{"formula": "FePd7Be8", "sg": "Fd-3m", "xc": "r²SCAN", "heat of formation [eV atom⁻¹]": -0.5}
{"formula": "triclinic Sr2YF7", "sg": "P-1", "xc": "r²SCAN", "heat of formation [eV atom⁻¹]": -4.3}